Calculations on a near-interface V_O–S complex for SiO2 on polar-face 4H-SiC (0.7 Å into the amorphous SiO2 from interface 2, the C face, (000-1), of 4H-SiC against SiO2) with HISS (remark: one site in one model; the same calculation in HSE06 missed its lab check) yield a +1/0 trap level above the valence band edge of 4H-SiC of 0.29 eV.
Calculations on a C atom (in C9H24N3Zr; bonded to 3 H and C; one of 3 alike) of the adsorbed product of the step O-H* + Zr(NEtMe)4 → O-Zr(NEtMe)3* + HNEtMe on hydroxylated (0001) surface of α-Al2O3 with a bridging OH density of 15.3 nm⁻² (coverage 0.73 per nm²) with r2SCAN ΔSCF on r2SCAN+rVV10 geometries (remark: not checked against measurements; the product may have lower forms) yield a core-level C 1s binding-energy shift relative to C bonded to 3 H and C in gaseous Zr(NEtMe)4 of -1.35 eV, an initial-state part of the C 1s shift (relative to C bonded to 3 H and C in gaseous Zr(NEtMe)4) of -0.53 eV and a final-state (screening) part of the C 1s shift (relative to C bonded to 3 H and C in gaseous Zr(NEtMe)4) of -0.82 eV.
With r2SCAN+rVV10//rev-vdW-DF2, we obtain for the reaction Ru(C6H6)(chd)* → Ru(C6H6)* + chd* on Ru(10-15) precovered with 5.9 NH per nm² (1.69 nm² cell, chd: 1,3-cyclohexadiene) (remark: the same calculation in rev-vdW-DF2 missed its lab check on clean surfaces' barriers; the barrier may be far too high, as the path may not begin at the reactant's lowest pose; the layer rearranges into a higher form than its reference, and a lower one may exist; the search may have missed a lower arrangement of the layer; DFT didn't follow the whole path; it binds differently on the clean surface) a change in apparent activation energy relative to the clean surface, both measured from the gas phase of 2.75 eV.
With LAK on r2SCAN geometries, we obtain for an O atom (bonded to 4 In; 3.87 Å from the defect) at interstitial H (charge +1; as a hydroxyl; nearest metals Zn at 2.3 Å, In at 2.4 Å, In at 2.4 Å, In at 2.6 Å and In at 3.7 Å) in amorphous In-Zn oxide (In:Zn = 5:1) (remark: such values missed their lab check; a learned potential made the glass) a ¹⁷O quadrupole coupling constant (C_Q) of -2.15 MHz.